Computed values

We ran r²SCAN on TaW3Mo8 [Cmmm] and found that its real permittivity ε′ at 633 nm is 0.13 and its Im(ε) at 633 nm is 30.